Simulation summary

hexagonal CoCrAs [P-62m, #189] by r2SCAN => magnetic moment 1.42 μB/atom
Y6In2O [Fm-3m] by PBEsol => magnetic moment 0.00 μB/atom
monoclinic Cu3AsSe2S2 [C2, #5] by HSE06 => magnetic moment 0.00 μB/atom
tetragonal PdMgLaSi2 [I-4m2, #119] by r2SCAN+rVV10 => magnetic moment 0.00 μB/atom
monoclinic Al14Mg3O24 [Cm, #8] by HSE06 => magnetic moment 0.00 μB/atom
BaLaN4 [C2] by r2SCAN => magnetic moment 0.00 μB/atom
hexagonal Zr11Sc [P6/mmm, #191] by r2SCAN => magnetic moment 0.00 μB/atom
triclinic SnAg4Se5 [P1, #1] by r2SCANh => magnetic moment 0.00 μB/atom
rhombohedral Zr2HfUN4 [R3m, #160] by r2SCAN (remark: the magnetic order is undecided) => magnetic moment 0.26 μB/atom
cubic Co10GeB3 [Fm-3m, #225] by r2SCAN => magnetic moment 0.84 μB/atom
orthorhombic Ag5PtLa6 [Cmmm, #65] by r2SCAN => magnetic moment 0.00 μB/atom
AuSn2 [Pa-3] by r2SCAN+rVV10 => magnetic moment 0.00 μB/atom
monoclinic erbium pyrosilicate [C2/m, #12] by HSE06 (remark: 4f moments left out) => magnetic moment 0.00 μB/atom
orthorhombic Zn2MgS3 [Fdd2, #43] by r2SCAN+rVV10 => magnetic moment 0.00 μB/atom
Y3As2Te [P-3m1] by r2SCAN => magnetic moment 0.00 μB/atom
monoclinic TaKOCl4 [C2, #5] by HSE06+D3 => magnetic moment 0.00 μB/atom
La16Pd15GeSb32 [I-42m] by r2SCAN => magnetic moment 0.00 μB/atom
triclinic VMn2SbO6 [P1, #1] by r2SCAN+U => magnetic moment 0.20 μB/atom
pyrite-type CdS2 by HSE06 => magnetic moment 0.00 μB/atom
orthorhombic CoCs2O3 [Cmcm, #63] by r2SCAN+U => magnetic moment 0.00 μB/atom
LuBi8In3Nb4O28 [P2/m] by HSE06 => magnetic moment 0.00 μB/atom
Cu8Mg4Ge4Te15Cl [Cm] by PBEsol => magnetic moment 0.00 μB/atom
triclinic MoV7Sr32N32 [P1, #1] by r2SCAN => magnetic moment 0.01 μB/atom
triclinic Nb2Cu3O8 [P-1, #2] by HSE06 => magnetic moment 0.00 μB/atom